DFT results

rhombohedral In₄AlP₃As₂ (space group R3m), C(P) (next to 3 Al and 1 In), 16.7% C substitution | r2SCAN+D3(BJ) (remark: doubtful) | net μ_spin per cell 0.280 μB | largest local magnetic moment (spin contribution) 0.207 μB
γ-Ge₃N₄, Ge-site vanadium (4-fold site), sublattice concentration 1/12 | PBEsol | net μ_spin per cell 1 μB | largest local magnetic moment (spin contribution) 0.854 μB
monoclinic Na₂Cu₂TeO₆ (space group C2/m), neutral Hᵢ, supercell of 33 atoms | r²SCAN | net μ_spin per cell 1.004 μB | largest local magnetic moment (spin contribution) 0.647 μB
trigonal ordered MoS₁.₂₅Te₀.₇₅ (space group P3m1), neutral V(Te) (site 1 of 3), supercell of 36 atoms | PBE+D3(BJ) (remark: doubtful) | net μ_spin per cell 0.105 μB | largest local magnetic moment (spin contribution) 0.022 μB